compound	space group	functional	energy of formation [eV per atom]	measured
Li2 O1	P6_3/mmc	DFT (r2SCAN)	-1.79	Li2 O1 (fluorite type, Fm-3m): formation enthalpy = -142.4 kcal/mol, or -2.058 eV/atom (298 K)
S1 Se1 Ta1	P3m1	vdW-DF3-opt2	-0.95	-
SrCdHfSnO6	R3	hybrid DFT (HSE06)	-2.42	-
CaPtSi	Pnma	DFT (r2SCAN)	-1.01	-